First-principles data

With rev-vdW-DF2, we obtain for Ni(CH3CH(CH3)NCHCHNC(CH3)CH3) adsorbed on Al-terminated Ni2Al3(10-11) a shortest bond from adsorbate Ni to surface Al of 2.31 Å, a shortest bond from adsorbate C to surface Al of 2.12 Å, a shortest bond from adsorbate N to surface Al of 1.96 Å, a longest C-C bond length within the adsorbate of 1.53 Å, a longest Ni-N bond length within the adsorbate of 2.12 Å and a longest C-N bond length within the adsorbate of 1.52 Å.
Calculations on Ni(tmeda)Cl adsorbed on Al-terminated NiAl(100) (tmeda: tetramethylethylenediamine) with rev-vdW-DF2 yield a shortest bond from adsorbate Ni to surface Al of 2.33 Å, a shortest bond from adsorbate Ni to surface Ni of 2.74 Å, a shortest bond from adsorbate N to surface Al of 2.23 Å, a shortest bond from adsorbate Cl to surface Al of 2.27 Å, a Ni-N bond length within the adsorbate of 2.10 Å and a longest C-N bond length within the adsorbate of 1.50 Å.